Calculated properties

H3P7O9 (P-1, no. 2) was studied in r²SCAN, where its formation enthalpy equals -1.44 eV/atom.
Within r²SCAN, ZrBi2 (I4/mcm, no. 140) is found to have a formation enthalpy of -0.34 eV/atom.
Within r²SCAN+rVV10, Li2SnF6 (P-31m, no. 162) is found to have a formation enthalpy of -2.93 eV/atom.
Within r²SCAN, CrB-type MnB is found to have a formation enthalpy of -0.46 eV/atom. In experiments on MnB (Pnma), the formation enthalpy is -75.31 kJ/mol (298 K).
Fe3Co4Al (R-3m, no. 166) was studied in r²SCAN, where its formation enthalpy equals -0.31 eV/atom.
Within r²SCAN+rVV10, HfTa2Bi (P4/nmm) is found to have a formation enthalpy of -0.04 eV/atom.
Ta4MoC5 (P63/mmc, no. 194) was studied in r²SCAN, where its formation enthalpy equals -0.54 eV/atom.
Na3Ca3NbO7 (R3, no. 146) was studied in HSE, where its formation enthalpy equals -2.56 eV/atom.
LaBi6SbS12 (P21/m) was studied in r²SCAN+rVV10, where its formation enthalpy equals -0.69 eV/atom.
Within r²SCAN+rVV10, YSi3 (R-3m, no. 166) is found to have a formation enthalpy of -0.36 eV/atom.
ordered Ba0.25Sr0.75Ag (Pm, no. 6) was studied in r²SCAN, where its formation enthalpy equals -0.28 eV/atom.
Within r²SCAN, LiCa2IO6 (R-3, no. 148) is found to have a formation enthalpy of -2.00 eV/atom.